First-principles data

crystal  space group  case  theory  remark  result  measured
Na3PS4  Pmn21, no. 31  -  DFT-HSE06  -  mass density 1.824 g/cm³; mean distance to the closest neighbouring atom 2.293 Å; lattice parameter a 8.428 Å; lattice constant b 7.259 Å; c 6.790 Å; mean first-shell distance at the S site 2.039 Å  Na3PS4 (cubic, I-43m): density 2.2 g/cm³ (approximate value)
Fe7Re6  R-3m, no. 166  -  DFT-PBEsol  -  mass density 16.05 g/cm³; mean distance to the closest neighbouring atom 2.430 Å; lattice parameter a 4.622 Å; c 25.30 Å; mean first-shell distance at the Re site 2.738 Å  -
C6H10Cl4N4Sn  P-1, no. 2  -  HSE06+D3  -  mass density 1.883 g/cm³; mean distance to the closest neighbouring atom 1.286 Å; lattice parameter a 7.189 Å; c 7.459 Å; mean distance d_avg of the 4 nearest atoms from the Sn site 2.720 Å  -
Cl  Pbca, no. 61  -  rVV10  -  mass density 2.244 g/cm³; mean distance to the closest neighbouring atom 2.066 Å; lattice parameter a 7.116 Å; lattice constant b 8.149 Å; c 7.240 Å; mean first-shell distance at the Cl site 2.066 Å  Cl2 (orthorhombic, Cmce): density 2030 kg/m³
Rh2VAl  Fm-3m, no. 225  -  DFT-PBEsol  -  mass density 8.776 g/cm³; mean distance to the closest neighbouring atom 2.593 Å; lattice parameter a 5.988 Å; mean distance d_avg of the 8 nearest atoms from the Rh site 2.593 Å  -
Ta5Cu  P4/mmm  -  DFT-r2SCAN  -  mass density 15.78 g/cm³; mean distance to the closest neighbouring atom 2.790 Å; lattice parameter a 3.300 Å; c 9.358 Å; mean distance d_avg of the 14 nearest atoms from the Ta site 3.002 Å  -
PbSn2ZnS4  P2/m, no. 10  -  DFT-r2SCAN  -  mass density 5.742 g/cm³; mean distance to the closest neighbouring atom 2.720 Å; lattice parameter a 6.862 Å; lattice constant b 4.061 Å; c 6.999 Å; lattice angle β of the conventional cell 108.9 deg  -
HfSn3S4Te4  C2, no. 5  -  DFT-PBEsol  -  mass density 5.974 g/cm³; mean distance to the closest neighbouring atom 2.669 Å; lattice parameter a 13.06 Å; lattice constant b 7.744 Å; c 7.562 Å; lattice angle β of the conventional cell 121.5 deg  -
A15 V3Au  Pm-3n, no. 223  uniaxial [001] strain of +0.5%  DFT-r2SCAN  -  mass density 10.19 g/cm³; mean distance to the closest neighbouring atom 2.491 Å; shortest bond length from Au to its first coordination sphere 2.707 Å; longest center-to-vertex distance in the Au coordination polyhedron 2.717 Å; average lateral strain -0.114 %  -
VGe2  P6222, no. 180  -  DFT-r2SCAN  -  mass density 7.536 g/cm³; mean distance to the closest neighbouring atom 2.584 Å; lattice parameter a 4.777 Å; c 6.563 Å; minimum pair distance r_min around V sites 2.588 Å  a = 4.806, c = 6.634 Å (C40 (CrSi2 type), metastable, synthesized at high pressure, X-ray powder diffraction)
ScInGaAlSe6  R3, no. 146  -  DFT-PBEsol  -  mass density 5.125 g/cm³; mean distance to the closest neighbouring atom 2.478 Å; lattice parameter a 6.622 Å; c 18.69 Å; mean first-shell distance at the Se site 2.730 Å  -
Ca2AlGaN2  P4mm, no. 99  -  DFT-r2SCAN  -  mass density 3.563 g/cm³; mean distance to the closest neighbouring atom 2.028 Å; lattice parameter a 3.549 Å; c 7.582 Å; mean first-shell distance at the Al site 1.791 Å  -
CoPd2Zn  P4mm  -  DFT-PBEsol  -  mass density 10.63 g/cm³; mean distance to the closest neighbouring atom 2.549 Å; lattice parameter a 2.742 Å; c 7.004 Å; mean distance d_avg of the 12 nearest atoms from the Pd site 2.701 Å  -
BiSb3As4S4  Cm, no. 8  -  r2SCAN+D3(BJ)  -  mass density 5.590 g/cm³; mean distance to the closest neighbouring atom 2.506 Å; lattice parameter a 20.16 Å; lattice constant b 5.451 Å; c 5.611 Å; lattice angle β of the conventional cell 105.2 deg  -
Y3PtLi2  P-3m1, no. 164  -  DFT-r2SCAN  -  mass density 5.780 g/cm³; mean distance to the closest neighbouring atom 3.052 Å; lattice parameter a 5.010 Å; c 6.287 Å; mean distance d_avg of the 14 nearest atoms from the Li site 3.305 Å  -
Ca3NbFe2S9  P-3m1, no. 164  -  DFT-r2SCAN  -  mass density 3.241 g/cm³; mean distance to the closest neighbouring atom 2.490 Å; lattice parameter a 6.597 Å; c 8.338 Å; mean distance d_avg of the 12 nearest atoms from the Ca site 3.350 Å  -
BaSrZn6In  P-3m1, no. 164  P-3m1 ordering, 0% unlike pairs  DFT-r2SCAN  -  mass density 6.135 g/cm³; mean distance to the closest neighbouring atom 2.789 Å; lattice parameter a 6.045 Å; c 12.52 Å  -
CuAlTe2  P42/m  -  DFT-r2SCAN  -  mass density 4.425 g/cm³; mean distance to the closest neighbouring atom 2.496 Å; lattice parameter a 6.279 Å; c 6.580 Å; mean distance d_avg of the 3 nearest atoms from the Te site 2.584 Å  CuAlTe2 (chalcopyrite, I-42d): density 5.5 g/cm³
ZrNiSb  Cmcm, no. 63  -  r2SCAN+D3(BJ)  -  mass density 7.355 g/cm³; mean distance to the closest neighbouring atom 2.570 Å; lattice parameter a 3.191 Å; lattice constant b 18.95 Å; c 4.057 Å; mean first-shell distance at the Sb site 2.603 Å  -
ZrScTi2V2Ru2  P-4m2  -  DFT-r2SCAN  -  mass density 6.738 g/cm³; mean distance to the closest neighbouring atom 2.771 Å; lattice parameter a 4.540 Å; c 6.407 Å; mean distance d_avg of the 8 nearest atoms from the Sc site 2.781 Å  -
SnF4  C2/c, no. 15  -  r2SCAN+D3(BJ)  -  mass density 5.918 g/cm³; mean distance to the closest neighbouring atom 2.014 Å; lattice parameter a 6.583 Å; lattice constant b 4.868 Å; c 6.835 Å; lattice angle β of the conventional cell 93.82 deg  SnF4 (tetragonal, I4/mmm): density 4.78 g/cm³
MnBGe  P21/m, no. 11  -  DFT-r2SCAN  -  mass density 7.209 g/cm³; mean distance to the closest neighbouring atom 2.021 Å; lattice parameter a 4.196 Å; lattice constant b 2.948 Å; c 5.240 Å; lattice angle β of the conventional cell 100.4 deg  -
MgMnCoPt  F-43m, no. 216  -  DFT-r2SCAN  -  mass density 9.775 g/cm³; mean distance to the closest neighbouring atom 2.639 Å; lattice parameter a 6.095 Å; mean distance d_avg of the 8 nearest atoms from the Co site 2.639 Å  -
Ca2IrO4  P4/mmm  -  DFT-r2SCAN  doubtful: a missing or small moment may come from starting with too little spin, or none  mass density 5.888 g/cm³; mean distance to the closest neighbouring atom 2.085 Å; lattice parameter a 5.623 Å; c 3.000 Å; mean distance d_avg of the 8 nearest atoms from the Ca site 2.491 Å  -
AuAlBrI3  P1, no. 1  -  rVV10  -  mass density 5.150 g/cm³; mean distance to the closest neighbouring atom 2.529 Å; lattice parameter a 5.987 Å; lattice constant b 6.344 Å; c 7.158 Å; mean distance d_avg of the 4 nearest atoms from the Al site 2.536 Å  -
Fe2PtNi9  P4/mmm, no. 123  -  DFT-PBEsol  -  mass density 10.55 g/cm³; mean distance to the closest neighbouring atom 2.455 Å; lattice parameter a 3.531 Å; c 10.54 Å; mean distance d_avg of the 12 nearest atoms from the Pt site 2.541 Å  -
Ti4SnS10  C2/m, no. 12  -  r2SCAN+D3(BJ)  -  mass density 3.490 g/cm³; mean distance to the closest neighbouring atom 2.410 Å; lattice parameter a 12.90 Å; lattice constant b 3.464 Å; c 13.43 Å; lattice angle β of the conventional cell 91.60 deg  -
Y4Ir7Pb6  Im-3m, no. 229  uniaxial [001] strain of +0.5%  DFT-r2SCAN  -  mass density 13.96 g/cm³; mean distance to the closest neighbouring atom 2.857 Å; shortest bond length from Ir to its first coordination sphere 2.767 Å; longest center-to-vertex distance in the Ir coordination polyhedron 3.144 Å; average lateral strain -0.132 %  -
Li2AgAuSb4  P1, no. 1  -  DFT-PBEsol  -  mass density 7.287 g/cm³; mean distance to the closest neighbouring atom 2.749 Å; lattice parameter a 5.767 Å; lattice constant b 6.101 Å; c 6.157 Å; mean first-shell distance at the Sb site 2.908 Å  -
Fe2AlGe  Fmm2  spins alternating (001) planes  DFT-PBEsol  -  mass density 7.701 g/cm³; mean distance to the closest neighbouring atom 2.426 Å  -
Ba4PbO5  I4  -  DFT-PBEsol  -  mass density 6.835 g/cm³; mean distance to the closest neighbouring atom 2.582 Å; lattice parameter a 8.556 Å; c 5.553 Å; mean distance d_avg of the 6 nearest atoms from the Ba site 2.738 Å  -
Mo  Fd-3m, no. 227  -  DFT-r2SCAN  -  mass density 9.786 g/cm³; mean distance to the closest neighbouring atom 2.733 Å; lattice parameter a 7.311 Å; mean first-shell distance at the Mo site 2.859 Å  Mo (Im-3m): density 10.28 g/cm³